DFT results

formula; symmetry; case; theory; remark; ⁷³Ge A-tensor principal component with the smallest absolute value [MHz]; ⁷³Ge hyperfine principal value A_2 (ordered by magnitude) [MHz]; largest-magnitude principal value of the ⁷³Ge hyperfine tensor [MHz]
Ge (germanium); -; V_Ge-As_Ge, at the measured lattice, charge 0, spin 1/2, about Cs symmetry, nucleus: Ge with 4 Ge at 2.44 to 2.49 Å, 5.85 Å from the atom with the most spin, mean of 2 alike; DFT-HSE06; "probably depends on the cell's size; sensitive to the k-mesh; rough, as it's sensitive to the k-mesh; the isotropic part lacks core polarization"; -7.17; -7.43; -14.0
rutile GeO2; P42/mnm; Hg on Ge's site, charge +1, spin 1/2, about D2h symmetry, nucleus: Ge with 6 O at 1.86 to 1.94 Å, 3.49 Å from the atom with the most spin, mean of 4 alike; DFT-HSE06; the isotropic part lacks core polarization; 0.44; 0.61; 0.62